Task: estimate the r2SCAN result for Zr6CoSn2 (P-62m).
Answer: formation energy -0.45 eV/atom

Task: estimate the r2SCAN result for SrPd3Zn2 (P6/mmm).
Answer: formation energy -0.68 eV/atom

Task: estimate the r2SCAN result for Sr3SnS4 (Pm-3m).
Answer: formation energy -1.95 eV/atom

Q: What does r2SCAN give for RbClF4 (P4/m)?
A: The formation energy is -1.51 eV/atom.

Q: What does r2SCAN+rVV10 give for PdSBrCl (P-1)?
A: The formation energy is -0.42 eV/atom.

Q: What does r2SCAN+rVV10 give for Cs2HgS2 (Ibam)?
A: The formation energy is -1.01 eV/atom.

Q: What does r2SCAN give for Sr2Ag3Sb (P-6m2)?
A: The formation energy is -0.54 eV/atom.

Task: estimate the r2SCAN result for Li3NiNCl (P-6m2).
Answer: formation energy -0.80 eV/atom

Task: estimate the r2SCAN result for scheelite-type calcium molybdate (I41/a).
Answer: formation energy -2.75 eV/atom
In experiments on it, the formation enthalpy is -369.5 kcal/mol (298 K).

Q: What does r2SCAN+U give for Li2MoO3 (C2/m)?
A: The formation energy is -2.16 eV/atom.

Task: estimate the r2SCAN result for LaBi2O4Cl (P4/mmm).
Answer: formation energy -2.18 eV/atom

Q: What does r2SCAN give for Cs9Mo6Re5O40 (P1) (no spin)?
A: The formation energy is -2.11 eV/atom.

Task: estimate the r2SCAN+rVV10 result for orthorhombic barium chloride.
Answer: formation energy -3.03 eV/atom
Measurements on it find a formation enthalpy of -859.39 kJ/mol, or -2.969 eV/atom (298 K).

Q: What does r2SCAN+rVV10 give for lead(II) iodide (C2/m)?
A: The formation energy is -0.72 eV/atom.
As measured, PbI2 (P-3m1) has a formation enthalpy of -175.48 kJ/mol (298 K).

Q: What does r2SCAN give for Cs2(N3)Cl (P4/mmm)?
A: The formation energy is -0.87 eV/atom.

Task: estimate the r2SCAN+rVV10 result for LiAg2 (P-3m1).
Answer: formation energy -0.07 eV/atom

Task: estimate the r2SCAN result for Al2Ti8N9 (P3m1) (spin-paired calculation).
Answer: formation energy -1.77 eV/atom

Task: estimate the r2SCAN result for ZnSiAs2 (Pna21).
Answer: formation energy -0.27 eV/atom
When ZnSiAs2 (I-42d) is measured, the formation enthalpy is -92.9 kJ/mol, or -0.241 eV/atom.

Q: What does r2SCAN give for RuHgZn2 (Fm-3m)?
A: The formation energy is 0.17 eV/atom.

Task: estimate the PBE result for Ta5Mo2Re (P4/mmm).
Answer: formation energy -0.21 eV/atom

Task: estimate the PBEsol result for Ba3Ag2Ge2Te (R-3m).
Answer: formation energy -0.73 eV/atom

Q: What does r2SCAN give for HfTiBe2 (Fm-3m)?
A: The formation energy is -0.12 eV/atom.

Q: What does r2SCAN+rVV10 give for orthorhombic copper zinc germanium sulfide?
A: The formation energy is -0.56 eV/atom.

Task: estimate the r2SCAN+rVV10 result for Cs2TlScF6 (Fm-3m).
Answer: formation energy -3.38 eV/atom